Computed values

compound	system	functional	remark	¹⁷O NMR quadrupolar coupling parameter C_Q [MHz]	asymmetry parameter η of the electric field gradient tensor
amorphous InGaZnO4 of low density (4.75 g/cm³)	O atom (bonded to 2 In, 1 Ga and 1 Zn; 3.00 Å from the defect) at an O vacancy holding two H (charge 0; as two H on metals; the missing O was bonded to 2 In, 1 Ga and 1 Zn; nearest metals Zn at 2.0 Å, Ga at 2.4 Å, In at 2.5 Å, In at 2.5 Å and Ga at 3.3 Å)	r2SCAN meta-GGA	such values missed their lab check; a learned potential made the glass	3.23	0.52